Calculated properties

Compound; Symmetry; Case; Functional; Remark; Result
HfO2; Pca21; La on Hf's site, net spin 1 μB at charge 0 and 0 μB at charge -1; r2SCAN + one-dimensional multiphonon theory with HSE06 coupling; "the same atoms are lower as another defect; from an extrapolated curve; near or past the s-wave limit, so it only shows fast capture; such values missed their lab check badly, and real capture can be far faster"; hole trapping cross-section at 300 K, direct multiphonon mechanism, trap charge -1 before capture 4.2e-15 cm²
β-Ga2O3; -; vanadium dopant on a gallium site, on the Ga site with 6 O neighbours at a mean 2.00 Å, net spin 0 μB at charge +2 and 1 μB at charge +1, in a metastable form at charge +2; HSE06 + one-dimensional multiphonon theory; "other routes probably dominate; depends on where the coupling is taken; such values missed their lab check badly, and real capture can be far faster"; "direct multiphonon-emission cross section for conduction-band electron capture at 300 K, q = +2 3.9e-23 cm²; direct multiphonon-emission cross section for conduction-band electron capture at 150 K, q = +2 2.9e-24 cm²; direct multiphonon-emission cross section for conduction-band electron capture at 450 K, q = +2 5.6e-22 cm²; electron capture coefficient Cn at 300 K by direct multiphonon capture, initial charge state +2 8.9e-16 cm³/s; Ea of the electron capture cross section around 300 K, defect initially in charge state +2 0.15 eV"
α-Al2O3; -; zinc dopant on an aluminum site neighboring hydrogen at an interstitial site, net spin 0 μB at charge 0 and 1 μB at charge -1, in a metastable form at charge 0; r2SCAN + one-dimensional multiphonon theory with HSE06 coupling; "one charge is never the lowest (negative U); one vibration describes it poorly; from an extrapolated curve; such values missed their lab check badly, and real capture can be far faster"; direct multiphonon-emission cross section for conduction-band electron capture at 300 K, q = 0 7.4e-20 cm²